Simulation summary

formula, case, method, remark, calculated mean energy of the majority-spin N p level in the gap (above the valence band edge) [eV], calculated bottom of the majority-spin N p level in the gap (above the valence band edge) [eV], calculated top of the majority-spin N p level in the gap (above the valence band edge) [eV], filling of the majority-spin N p level in the gap [%], share on N of the majority-spin N p level in the gap [%]
3C-SiC (F-43m) with N on 6.25% of the Si sites (3.0×10²¹ cm⁻³), "periodic array of neutral dopants, at the undoped r2SCAN lattice, site symmetry 3m, no spin-orbit coupling", HSE06 on r²SCAN geometries, not checked against measurements; the valence band edge is ill-defined, 1.00, 0.63, 1.18, 100, 35
4H-SiC (P63mc) doped with nitrogen to 1.3×10²¹ cm⁻³ (2.78% of the silicon sites), "periodic array of neutral dopants, site beside 4 C (quasi-cubic), at the undoped r2SCAN lattice, site symmetry m, no spin-orbit coupling", LAK on r²SCAN geometries, "not checked against measurements; another form is close in energy, and other methods may prefer it; the valence band edge is ill-defined", 1.05, 0.76, 1.20, 100, 35